DFT (PBEsol) predicts that the band of the bend of CH bonded to two C and Hf (the 5th highest in wavenumber of 6 such; 4 modes per cell) at the reacting site before the step O-Hf(C5H5)2Cl* + H2O → O-Hf(C5H5)2(OH)* + HCl (earlier: HfCp2Cl2 binds at O-H and loses Cl as HCl) on α-cristobalite SiO2(101) slab bearing 4.9 single silanols (≡Si-OH) per square nanometer of surface (A_cell = 1.6 nm²) (remark: such values missed their lab check in r2SCAN+rVV10) has a harmonic wavenumber (intensity-weighted mean) of 896 cm-1.